First-principles data

Compound; Space group; lab value; Method; ΔEf [eV/atom]
ThVB4; Cmmm; -; r²SCAN; -0.71
VTcF₆; R3̄, No. 148; -; r2SCANh; -2.88
Rb₂NaAsF₆; Fm3̄m, No. 225; -; r²SCAN; -2.69
Tm₂Mn₂O₇; Fd3̄m, No. 227; -; r2SCAN+U; -2.97
Co₃GaSn₂; P6/mmm, No. 191; -; r²SCAN; 0.01
Cs₂BeCrBr₆; P2₁/m, No. 11; -; r2SCAN+rVV10; -1.50
LiFeAs; P4/nmm, No. 129; -; r²SCAN; -0.49
Rb₂FeO₃; Fmmm, No. 69; -; r2SCAN+U; -1.50
KScPdSn; F-43m; -; r²SCAN; -0.18
CsKPt3Se4; Cmme; -; r2SCAN+rVV10; -0.77
rutile MoO2; P42/mnm; formation enthalpy -130 kcal/mol, or -1.879 eV/atom (tetragonal, TiO2 type, 298 K); r2SCAN+U; -2.05
YSc(BO₃)₂; R3̄, No. 148; -; r²SCAN; -3.31